Simulation summary

Within r2SCAN ΔSCF, a Zn atom (neighbours O at 1.86, 1.92 and 1.93 Å; nearest metal Zn at 3.06 Å) in a-InGaZnO₄ (low density, 5.24 g/cc) (quenched structure 1, no defects) (remark: not checked against measurements; a learned potential made the glass) is found to have a Zn 2p core-level binding energy shift relative to the Zn average in the defect-free film of 0.63 eV.